According to LDA, a sheet of 1T-TaS2 (P-3m1) (4 layers) has a near-Fermi-level density of states (DOS, window half-width ≈ 0.2 eV) of 0.473 states/eV per atom.

According to PBEsol, the (101) surface of PtS (P42/mmc) (9.2 Å film) has an IP of 5.5 eV.

At the r2SCAN+rVV10 level, the (100) surface of Pt2InAs (Pmn21) (3.7 Å film) shows a near-Fermi-level density of states (DOS, window half-width ≈ 0.2 eV) of 0.585 states/eV per atom.

Measurements on GaP0.5As0.5 (alloy, F-43m) find a band gap of 2.05 eV. At the HSE06@PBE level, CuAu-ordered AsGa2P shows a calculated E_gap of 1.6 eV.

At the PBE level, lithium gallate(110) surface (P4/mmm) (film thickness 8.5 Å) shows a conduction band minimum below the vacuum level of 4.9 eV.

At the PBE level, GeO4Sn(010) surface (P2_1/c) (film thickness 4.7 Å) shows a conduction band minimum below the vacuum level of 6.2 eV.

At the optB88-vdW level, diamond-cubic germanium(001) surface (H-capped slab of thickness 9.9 Å) shows a conduction band minimum below the vacuum level of 3.8 eV.

According to PBE, the silver gallium aluminum oxide Ag2GaAlO4 (P-3m1) has an incompressibility of 145 GPa.

According to PBEsol, P at the S position (P_S) in a sheet of HfSSe (x_P = 14.3%) has a vertical distance between the top and bottom atoms of 3.294 Å, a ⟨d_NN⟩ (dopant site, 3-fold coordination) of 2.497 Å and a per-atom area change ΔA/A_0 of 2.631 %.

According to PBE, lanthanum aluminum germanide(110) surface (I4_1md) (film thickness 6.0 Å) has a work function φ of 3.4 eV.

According to rev-vdW-DF2, GeS2Sb2Te2 (R3m) has a calculated E_gap of 0.6 eV.

At the HSE06@PBE level, a sheet of MoSSe (Cm) (5 layers) (remark: doubtful) shows an IP of 5.3 eV.

At the HSE06@PBE level, Mo3S3Te5W (Cm) shows a calculated largest eigenvalue gap in the neighborhood of the Fermi level of 0.911 eV and a calculated E_gap (HOMO-LUMO) of 0.911 eV.

At the r2SCAN level, P substituting for O (1-fold site) in Zn4SnSiO8 (F-43m) (1 in 32) shows a total spin moment per cell of 1 μ_B and a largest local spin magnetic moment μ_spin of 0.264 μ_B.

According to HSE06, a neutral Al vacancy (site 4 of 4) in Al4TeSeS2 (P3m1) (32-atom cell) has a calculated E_gap (HOMO-LUMO) of 0.000 eV.

According to HSE06@PBE, a 2D form of Pt2S7SeSn2 (Cm) (number of layers: 2) has a calculated min. direct gap of 2.325 eV.

According to MACE-MPA-0 (machine-learned potential), Pd at the Ru position (Pd_Ru) (next to 6 Pt and 6 Ru) in Ru-Pt compound Ru2Pt (R32) (1-in-16 replacement) has an energy of substitution of 0.5 eV.

According to PBEsol, the (11-20) face of magnesium zinc oxide MgZnO2 (P3m1) (film thickness 9.8 Å) has a γ_surf of 1.2 J/m².

At the PBE+D3(BJ) level, As substituting for Te (site 2 of 2) in Te (C2) (under +1.5% of biaxial strain in the (11-20) plane, 1 in 24) shows an energy of substitution of 0.5 eV.

At the PW91 level, C at the N position (C_N) in a sheet of BBr2NY2 (1-in-4 replacement) (remark: doubtful: it includes the strain energy of another functional's geometry) shows an energy of substitution of 1.6 eV.

As measured, SnO2 (P42/mnm) has an ionisation energy of 8.6 eV. According to PW91, rutile tin dioxide(100) surface (P4_2/mnm) (film thickness 7.2 Å) has an IP of 8.0 eV.

When MgO (Fm-3m) is measured, the electron affinity is 1.2 eV. At the r2SCAN level, the (110) surface of MgO (Fm-3m) (22.3 Å film) shows a conduction band minimum below the vacuum level of 2.1 eV.

At the PBE+D3(BJ) level, the indium gallium nitride In2GaN3 (P3m1) (remark: doubtful: it includes the strain energy of another functional's geometry) shows a formation energy per atom of -0.1 eV atom⁻¹.

At the PBEsol level, Ge4Sn (Imm2) shows a mass per unit volume of 5.423 g/cm3, an average nearest-neighbor distance of 2.491 Å, a length of lattice vector a of 4.135 Å, a lattice constant b of 20.73 Å, a c-axis length of 5.845 Å and an average distance between Sn and its 4 nearest neighbours of 2.622 Å.